Calculated properties

tetragonal Zr2Al [No. 140], +1.6% biaxial strain in the (001) plane, other dimensions held | PET-OMat-S (machine-learned potential) | energy relative to the unstrained cell 6.228 meV/atom | mean in-plane stress, positive in tension 2.896 GPa
MgZnGe2O6 [R3] | SevenNet-l3i5 (machine-learned potential) | lowest optical phonon at the zone centre (negative if imaginary) 122.7 cm⁻¹
WMoO6 [P4mm], +2% biaxial strain in the (001) plane | PBEsol | energy relative to the unstrained cell 14.29 meV/atom | mean in-plane stress, positive in tension 8.331 GPa
bcc metallic lithium | r2SCAN | density of states within about 0.2 eV of the Fermi level 0.438 states/eV per atom | mean Fermi velocity 9.300 10⁵ m/s